Calculated properties

formula & space group & system & functional & result \\
\hline
trigonal GaInP$_2$ & No. 156 & at 1.5 GPa & r²SCAN & volume strain ε$_V$ -1.885 % \\
trigonal Ga$_4$TeS$_3$ & No. 156 & -2.25% biaxial strain in the (0001) plane, other dimensions held & vdW-DF2 & minimum optical phonon frequency ω$_{min}$ at the Γ point (imaginary modes negative) 12.21 cm⁻¹ \\
La2GaSn & Amm2 & - & r²SCAN & ρ$_{calc}$ 6.371 g/cm3; avg. NN distance r$_{NN}$ 3.053 Å; a-axis length 4.340 Å; unit-cell edge length b 4.743 Å; lattice constant c 11.81 Å; average distance from the La site to its 7 nearest neighbors 3.361 Å \\
hexagonal Ni$_5$Ta & No. 189 & on the lattice of VNi5 & LAK & density of states within about 0.2 eV of the Fermi energy 0.720 states/eV per atom \\
tetragonal KMg$_4$SbBi$_2$ & No. 123 & +1.6% uniaxial strain along [001] & r²SCAN & minimum optical phonon frequency ω$_{min}$ at the Γ point (imaginary modes negative) 42.33 cm⁻¹ \\
trigonal NbWS$_2$Se$_2$ & No. 156 & - & rVV10 & density of states within about 0.2 eV of the Fermi energy 0.515 states/eV per atom; modulus of rigidity (Hill average) 28.83 GPa; Hill-averaged Young's modulus 73.19 GPa; elastic stiffness constant C$_{11}$ 171.3 GPa; elastic stiffness constant C$_{12}$ 49.48 GPa; elastic stiffness constant C$_{13}$ 12.46 GPa \\
Be2Zn2TeSe3 & Pm & +1% biaxial strain in the (100) plane & GGA-PBEsol & ε(0) 9.5 \\
cubic GaRhRuZr & No. 216 & +3.38% shear strain between [110] and [001] & SevenNet-l3i5 (machine-learned potential) & energy relative to the unstrained structure 2.908 meV/atom; shear stress τ 1.768 GPa \\